DFT results

detailed balance with unit sticking on rev-vdW-DF2 predicts that cyclo[CH2CH2CH2CH2CH2]* on Ni-terminated δ-Ni2Si(100) (b < a < c setting) (remark: this method missed its lab check on binding energies) has a log10 of the desorption rate constant in s⁻¹ (200 °C) of 8.9, a log10 of the desorption rate constant in s⁻¹ (300 °C) of 10.2 and a log10 of the desorption rate constant in s⁻¹ (400 °C) of 11.0.
detailed balance with unit sticking on r2SCAN+rVV10//rev-vdW-DF2 gives CH2CHCCH adsorbed on Cu(111) (remark: the same calculation in rev-vdW-DF2 missed its lab check on binding energies) a log10 of the desorption rate constant in s⁻¹ (200 °C) of -2.0, a log10 of the desorption rate constant in s⁻¹ (300 °C) of 1.4 and a log10 of the desorption rate constant in s⁻¹ (400 °C) of 3.8.
detailed balance with unit sticking on RPBE//rev-vdW-DF2 predicts that Al/Ir-terminated IrAl(110) with adsorbed AlHCl2 (remark: the same calculation in rev-vdW-DF2 missed its lab check on binding energies; a bond is so stretched that an adsorbate may be little more than its pieces) has a log10 of the desorption rate constant in s⁻¹ (200 °C) of -7.1, a log10 of the desorption rate constant in s⁻¹ (300 °C) of -3.0 and a log10 of the desorption rate constant in s⁻¹ (400 °C) of -0.1.
detailed balance with unit sticking on rev-vdW-DF2 gives Co/Si-terminated CoSi(100) with adsorbed SiF3I (remark: this method missed its lab check on binding energies) a log10 of the desorption rate constant in s⁻¹ (200 °C) of 9.0, a log10 of the desorption rate constant in s⁻¹ (300 °C) of 10.2 and a log10 of the desorption rate constant in s⁻¹ (400 °C) of 11.0.
detailed balance with unit sticking on rev-vdW-DF2 gives the Rh(C2H4)2(acac) surface species on the (211) facet of Rh (acac: acetylacetonate) (remark: this method missed its lab check on binding energies) a log10 of the desorption rate constant in s⁻¹ (200 °C) of -10.0, a log10 of the desorption rate constant in s⁻¹ (300 °C) of -4.9 and a log10 of the desorption rate constant in s⁻¹ (400 °C) of -1.3.
detailed balance with unit sticking on rev-vdW-DF2 predicts that TaI4* on the N-terminated ε-TaN(10-11) surface (remark: this method missed its lab check on binding energies; some starts fell apart, so it may be short-lived) has a log10 of the desorption rate constant in s⁻¹ (200 °C) of -39.1, a log10 of the desorption rate constant in s⁻¹ (300 °C) of -29.1 and a log10 of the desorption rate constant in s⁻¹ (400 °C) of -22.2.
detailed balance with unit sticking on rev-vdW-DF2 predicts that HCN adsorbed on the NiSi (010) facet terminated by nickel and silicon (b axis shortest, c axis longest) (remark: this method missed its lab check on binding energies) has a log10 of the desorption rate constant in s⁻¹ (200 °C) of -1.4, a log10 of the desorption rate constant in s⁻¹ (300 °C) of 1.8 and a log10 of the desorption rate constant in s⁻¹ (400 °C) of 4.0.
detailed balance with unit sticking on rev-vdW-DF2 predicts that SiO adsorbed on Ru/Si-terminated CsCl-type RuSi(110) (remark: this method missed its lab check on binding energies; a pose that displaces a surface atom is lower) has a log10 of the desorption rate constant in s⁻¹ (200 °C) of -4.8, a log10 of the desorption rate constant in s⁻¹ (300 °C) of -1.3 and a log10 of the desorption rate constant in s⁻¹ (400 °C) of 1.2.
detailed balance with unit sticking on r2SCAN+rVV10//rev-vdW-DF2 gives Ir(111) with adsorbed SiO (remark: the same calculation in rev-vdW-DF2 missed its lab check on binding energies) a log10 of the desorption rate constant in s⁻¹ (200 °C) of -20.5, a log10 of the desorption rate constant in s⁻¹ (300 °C) of -14.2 and a log10 of the desorption rate constant in s⁻¹ (400 °C) of -9.7.
detailed balance with unit sticking on r2SCAN+rVV10//rev-vdW-DF2 gives SiClI3 adsorbate on Mo5Si3(110), Si-terminated (remark: the same calculation in rev-vdW-DF2 missed its lab check on binding energies; some starts fell apart, so it may be short-lived) a log10 of the desorption rate constant in s⁻¹ (200 °C) of -7.6, a log10 of the desorption rate constant in s⁻¹ (300 °C) of -3.3 and a log10 of the desorption rate constant in s⁻¹ (400 °C) of -0.2.
detailed balance with unit sticking on optB88-vdW//rev-vdW-DF2 gives HCN on Si-terminated C54-TiSi2(111) (remark: the same calculation in rev-vdW-DF2 missed its lab check on binding energies) a log10 of the desorption rate constant in s⁻¹ (200 °C) of 0.1, a log10 of the desorption rate constant in s⁻¹ (300 °C) of 3.1 and a log10 of the desorption rate constant in s⁻¹ (400 °C) of 5.2.
detailed balance with unit sticking on rev-vdW-DF2 gives AlH(CH3)F adsorbed on Al-terminated γ-TiAl(110) (remark: this method missed its lab check on binding energies) a log10 of the desorption rate constant in s⁻¹ (200 °C) of -1.8, a log10 of the desorption rate constant in s⁻¹ (300 °C) of 1.5 and a log10 of the desorption rate constant in s⁻¹ (400 °C) of 3.8.